Simulation summary

Compound & Case & Method & Remark & Result \\
\hline
thermal ALD of NiSi on Ni/Si-terminated NiSi(111) from Ni(dmap)2, then SiH3CH3 & doses: 10 Pa for 2 s then 100 Pa for 10 s, with 5 s purges, dmap: 1-dimethylamino-2-propoxide & a mean-field microkinetic model on optB88-vdW//rev-vdW-DF2 (worse than guessing on published processes) & this model missed its lab check; the precursor already loosens a ligand as it lands; the model has no sink for the precursor's carbon, so any that stays limits growth; saturation is unsure, as dense layers rebuild the surface; no growth of NiSi, with solid SiO2 favoured; that may be false, as this functional puts deposition too far uphill; not yet steady & net Ni loading per cycle at T = 400 °C 0.011 atoms/nm²; net Si loading per cycle at T = 400 °C 0.14 atoms/nm² \\
thermally activated atomic layer deposition of NiSi$_{2}$ on the Si termination of NiSi$_{2}$(111) by alternating exposure to Ni(N,N,N',N'-tetramethylethylenediamine)Cl$_{2}$ and then Si$_{2}$H$_{6}$ & doses: 10 Pa for 2 s then 100 Pa for 10 s, with 5 s purges, tmeda: tetramethylethylenediamine & a mean-field microkinetic model on rev-vdW-DF2 (worse than guessing on published processes) & this model missed its lab check; growth from the precursor alone may be false; the model has no sink for the precursor's carbon, so any that stays limits growth; some by-products' volatility is assumed; saturation is unsure, as dense layers rebuild the surface; self-limited growth; the amount may depend on the film's assumed reach & net Ni loading per cycle at T = 200 °C 7.1 atoms/nm²; net Si loading per cycle at T = 200 °C 14 atoms/nm²; net Ni loading per cycle at T = 300 °C 22 atoms/nm²; net Si loading per cycle at T = 300 °C 44 atoms/nm²; net Ni loading per cycle at T = 400 °C 30 atoms/nm²; net Si loading per cycle at T = 400 °C 59 atoms/nm² \\
Ni(CO)$_{4}$/purge/SiH$_{3}$Cl/purge thermal ALD cycle for Ni$_{2}$Si on δ-Ni$_{2}$Si(100) (Ni-terminated, axes ordered b < a < c) & doses: 10 Pa for 2 s then 100 Pa for 10 s, with 5 s purges & a mean-field microkinetic model on r²SCAN+rVV10//rev-vdW-DF2 (worse than guessing on published processes) & this model missed its lab check; growth from the precursor alone may be false; the model has no sink for the precursor's carbon, so any that stays limits growth; saturation is unsure, as dense layers rebuild the surface; unlimited, CVD-like growth from an endless supply of gas, off the film's composition, with solid C favoured & net Ni loading per cycle at T = 100 °C 680 atoms/nm²; net Si loading per cycle at T = 100 °C 0.00 atoms/nm²; net Ni loading per cycle at T = 200 °C 23000 atoms/nm²; net Si loading per cycle at T = 200 °C 0.0059 atoms/nm²; net Ni loading per cycle at T = 300 °C 160000 atoms/nm²; net Si loading per cycle at T = 300 °C 330000 atoms/nm² \\